{"formula": "Co₂Pd₂SiGe", "sg": "P3m1, #156", "xc": "DFT-PBE", "formation energy [eV atom⁻¹]": -0.2}
{"formula": "AgNi", "sg": "P3m1, #156", "xc": "DFT-PBEsol", "mean atomic volume [Å^3/atom]": 14}